{"formula": "SiH4 adsorbed on amorphous SiO2 with 4.1 Si-CH3 per nm²", "case": "coverage 0.69 per nm², intact", "xc": "r²SCAN+rVV10", "remark": "one small patch, and a learned potential made the glass", "minimum nonbonded Si(ads)···O(surf) distance [angstrom]": 3.34, "largest change in d(Si–H) from the free to the adsorbed molecule [angstrom]": 0.003}